{"formula": "Al₄InP₄Sb", "sg": "R3m", "case": "-3% uniaxial strain along [11-20]", "xc": "PBEsol", "remark": "without LO-TO splitting", "maximum zone-center phonon frequency (no LO-TO splitting) [cm⁻¹]": 445}